Calculated properties

TiVO4 (Pnc2) | r2SCAN | lattice parameter along the a axis 4.833 angstrom | lattice constant b 4.498 angstrom | c 5.474 angstrom
β-tellurium(VI) oxide, substitutional Al on the Te site, substituted fraction x = 1/8 | r2SCAN | net magnetic moment of the simulation cell (spin only) 3 Bohr magnetons | largest atomic spin magnetic moment 0.418 Bohr magnetons